{"compound": "Ca4P2Te", "space_group": "I-42d", "method": "r2SCAN+rVV10", "P 3p PDOS per atom integrated over occupied states": 5.0, "centroid of the occupied P 3p PDOS (E_VBM = 0) [eV]": -1.22, "Te 5s PDOS per atom integrated over occupied states": 1.8, "centroid of the occupied Te 5s PDOS (E_VBM = 0) [eV]": -11.12, "Te 5p PDOS per atom integrated over occupied states": 5.3, "centroid of the occupied Te 5p PDOS (E_VBM = 0) [eV]": -2.75}